Calculated properties

| Compound | Symmetry | Theory | Remark | Formation energy from the elements [eV/atom] |
|---|---|---|---|---|
| intermetallic RhAl3 | Pm-3n | DFT-r2SCAN | - | -0.64 |
| aluminum silicide Al8Si | I4/mmm | DFT-HSE06 | doubtful: it includes the strain energy of another functional's geometry | 0.07 |
| hafnium zirconium tin oxide HfZr2SnO8 | P-42m | DFT-HSE06 | doubtful: it includes the strain energy of another functional's geometry | -3.14 |
| zircon-type ScAsO4 | I4_1/amd | DFT-HSE06 | - | -2.40 |
| intermetallic W2IrCu | I4/mmm | DFT-PBEsol | - | 0.13 |
| GaB4N4Sb | Imm2 | DFT-r2SCAN | - | -0.21 |
| LuRhH6 | R-3m | DFT (LDA) | - | -0.51 |
| lead strontium sulfide Pb2SrS3 | Immm | DFT-r2SCAN | - | -1.29 |
| In4P2BiSb | P3m1 | DFT-PBEsol | - | -0.03 |
| intermetallic Ir2PtNi | Pmmm | DFT-HSE06 | doubtful: it includes the strain energy of another functional's geometry | 0.11 |
| Mn8CN | Fm-3m | TPSS | doubtful: it includes the strain energy of another functional's geometry | 0.17 |
| Sn7S5Se2 | R-3m | DFT-PBEsol | - | -0.46 |
| AgGePSe | R3m | DFT-r2SCAN | - | -0.06 |
| Zr4CN2O | P2/m | DFT-PBEsol | doubtful: two programs disagree under PBEsol | -1.90 |
| intermetallic TiMo2V | F-43m | DFT-PBEsol | - | -0.08 |
| Au3Cu2In | P-6m2 | mBEEF | doubtful: it includes the strain energy of another functional's geometry | 0.06 |